Calculations on hBN:C [C_B at (0,0), (1,1), (2,1) + C_N at (0,0), (1,0), (2,0), strain (+2%, 0%)] with ΔSCF with r²SCAN yield a triplet excitation energy of 2.13 eV.